| compound | space group | case | functional | remark | result |
|---|---|---|---|---|---|
| amorphous InGaZnO4 (cooled at 3 K/ps) | - | O vacancy (charge +1; the missing O was bonded to 1 Ga and 2 Zn; nearest metals Ga at 1.8 Å, Zn at 2.1 Å, Zn at 2.1 Å, Zn at 3.2 Å and Zn at 3.5 Å) | HSE06 hybrid DFT | not checked against measurements; a learned potential made the glass | energy relative to the average of the states with one more and one fewer electron (positive means this form is never stable) 0.75 eV |
| N substituting for O at the 180° domain wall on (100) in tetragonal BaTiO3 | - | a and b constrained to SrTiO3 substrate values, total defect charge q = -1, defect at x, y, z = (0.5, 0.5, 0) in the non-polar parent phase cell, one per 65 Å² of wall area, no bowing or kinks during wall motion | PBEsol on r2SCAN+rVV10 geometries | not checked against measurements | total barrier to moving the same area of domain wall with no defect present 0.307 eV |
| Ga-doped wurtzite Al0.75Sc0.25N with Ga on 8.33% of cation sites | - | ε = +1% (biaxial), (0001) film, Al32Sc12Ga4N48 SQS supercell, collective wurtzite-to-wurtzite inversion via the layered-hexagonal geometry | HSE06 on r2SCAN+rVV10 geometries | - | calculated E_gap (at the transition state) 2.92 eV |
| hydroxyl-covered (0001) face of alpha-Al2O3 bearing 15.3 bridged OH groups per square nanometre | - | C atom (in C3H7AlO; bonded to 3 H and C; one of 2 alike) of the adsorbed product of the step O-H* + O-AlMe(OiPr)* → (O)2Al(OiPr)* + CH4 (earlier: AlMe2(OiPr) monomer binds at O-H and loses Me as CH4), at a coverage of 0.73/nm² | PBEsol ΔSCF on r2SCAN+rVV10 geometries | not checked against measurements; the product may have lower forms | C 1s core-level shift with respect to C bound to 3 H and one C in gas-phase dimethylaluminum isopropoxide (DMAI) -1.14 eV |
| AlHCl2 adsorbed on Co(0001) | - | - | r2SCAN+rVV10//rev-vdW-DF2 | the same calculation in rev-vdW-DF2 missed its lab check; a bond is so stretched that an adsorbate may be little more than its pieces; some starts fell apart, so it may be short-lived | ΔE_ads (negative for stable adsorption) -2.08 eV; formation energy, ΔE_form, using solid Al, HCl gas and H2 gas as references -3.76 eV |
| reaction Ir(EtCp)(cod)* → Ir(cyclo[CCH2CH2CHCHCH2CH2CH])(EtCp)* + H* on Ir(111) precovered with 3.7 NH per nm² | - | 1.61 nm² cell, cod: 1,5-cyclooctadiene | rev-vdW-DF2 | the search may have missed a lower arrangement of the layer | stretched C-H bond length in the TS geometry (bond breaking) 1.72 Å; imaginary frequency of the transition state (magnitude, rigid slab) 735 cm-1; total net Bader charge of the adsorbed species in the TS geometry 0.03 e; ZPE correction to the forward barrier -0.23 eV |
| zinc-blende AlAs | F-43m | vacancy of Al, in its lowest form at each charge | DD-r2SCAN | the spin is unsure; not checked against measurements | lowest principal value of the force dipole tensor at defect charge q = -1, Fermi level at the top of the valence band (positive when it dilates the crystal) -4.8 eV; median eigenvalue of P_ij for q = -1 and E_F = E_v (positive = lattice expansion) -4.7 eV; P_max(q = -1, E_F = E_VBM), largest eigenvalue of the elastic dipole tensor (positive = expansion) 0.2 eV |
| beta-Ga2O3 | C2/m | Ge migration by the interstitial mechanism, path: the lowest for long-range travel along one line, charge +2 | r2SCAN meta-GGA | not checked against measurements | E_mig 0.82 eV |
| 4H-SiC | P63mc, no. 186 | V_Si–F_C center, Si_h–C_k site pair, total magnetization 1 μ_B (q = +2) and 2 μ_B (q = +1) | DD-r2SCAN | may be a broken-symmetry spin state; such values missed their lab check | vertical PL energy, conduction band electron captured by the defect at q = +2 2.27 eV; vertical electron photoionization energy of the defect in charge state +1 2.83 eV; vertical transition energy for radiative hole capture, initial charge state +1 0.67 eV; vertical photoionization energy for hole emission from charge state +2 1.23 eV |
| formation of [WO(HO2)(H2O2)(O2)(OH)] and H2O from [WO(O2)2(H2O)2] and H2O2 in aqueous solution | - | ligand, in any protonation state: peroxide | DLPNO-CCSD(T)/CBS//B3LYP-D4 plus ωB97M-V/SMD solvation with no outer waters | not checked against measurements, and ωB97M-V/SMD's mean absolute error on binding constants is 8.1 log units | logarithmic equilibrium constant log K at 25 °C -6.7 |
| otherwise clean Si(001)-2×1 | - | reaction Cl* + H* → HCl(g) (recombinative desorption) at neighbouring atoms of two dimers in one row (Si-Cl and Sn-H), 2.36 nm² cell | RPBE//r2SCAN+rVV10 | r2SCAN+rVV10 missed its lab check on barriers; a state with two lone dangling bonds may have a lower, spin-polarized form; the saddle may be that of another motion | activation energy E_a 1.42 eV; reverse activation barrier measured from the adsorbed final state -0.03 eV; max(E_j − E_i) over all states i and later states j of the reaction path, including the desorbed state 1.44 eV |
| amorphous phase of In-Ga-Zn-O with 1:3:2 cation stoichiometry | - | In atom (bonded to 5 O; 3.93 Å from the defect) at an O vacancy holding one H (charge -1; as H on metal; the missing O was bonded to 2 In, 1 Ga and 1 Zn; nearest metals Ga at 1.8 Å, In at 1.9 Å, Zn at 2.6 Å, In at 3.0 Å and Ga at 3.6 Å) | LAK on r2SCAN geometries | such values missed their lab check, which had only other elements; a learned potential made the glass; it may ionize in a larger cell; metals trap two of the electrons, and in HSE06 such forms are almost never as stable as charge +1 | ¹¹⁵In NMR quadrupolar coupling parameter C_Q -199 MHz |
| vertical heterojunction of single-layer MoSe2 over single-layer WSe2 in parallel AbA CaC stacking | - | stacking written bottom first, anions in caps, coherently strained layers, applied E_z = D/ε_0 with +z up the layer normal, fixed geometry | HSE06 on r2SCAN+rVV10 geometries | not checked against measurements | clamped-ion out-of-plane polarizability per unit area over ε_0 (derivative of the potential step with respect to the field) 11.02 Å |
| water attack on B(OH)F–OSi(OH)3 with B–O bond rupture in the aqueous phase (molecular model of borosilicate glass) | - | neat H₂O, associative path, 3 added explicit H₂O | ωB97M-V/SMD//B3LYP-D4 | this method missed its lab check | electronic energy of the third intermediate (an adduct) with respect to the isolated reactants -30.5 kJ/mol; ΔE_elec of TS4 (B–O cleavage) vs. separated reactants -29.9 kJ/mol; E_elec(PC) rel. to isolated reactants -49.9 kJ/mol |
| elementary step Ru(CH3C(CH2)CHC(CH2)CH2)(ads) → Ru(ads) + CH3C(CH2)CHC(CH2)CH2(ads) on the Ru(10-15) surface | - | - | harmonic transition-state theory on rev-vdW-DF2 | this method missed its lab check on barriers; an earlier saddle may be higher; no saddle, and the path may rise further | log10 of the rate constant of the forward reaction in s⁻¹ at 200 °C 6.7; log10 of the rate constant of the forward reaction in s⁻¹ at 300 °C 7.7; log10 of the rate constant of the forward reaction in s⁻¹ at 400 °C 8.5; common logarithm of the rate constant of the back reaction in s⁻¹ per site, at 300 °C and unit coverages 6.1 |
| Si-I | - | point defect Zn_i, lowest-energy state along the hop path | r2SCAN meta-GGA | this method missed its lab check | relaxation volume for q = +2, E_F at the VBM 10.6 Å3; relaxation volume for q = +2, E_F at the CBM 4.9 Å3 |